PBEsol+DMFT at 600 K, paramagnetic predicts that NiAl₃O₄(OH)₄ (space group No. 31) (double counting: following, kelvin: 600) has a DMFT band gap in the paramagnetic phase of 0.3 eV, a maximum persistent local moment μ_loc (one Cartesian component, paramagnetic DMFT) of 1.00 μ_B and a max. local √⟨m_z²⟩ (DMFT) of 1.33 μ_B.